CoMn2 [Imma] was studied in r²SCAN, where its states at the Fermi level equals 0.49 per eV per atom.
Zr2V4Al3N3 [C2/c] was studied in r²SCAN, where its volume equals 12.9 Å³/atom.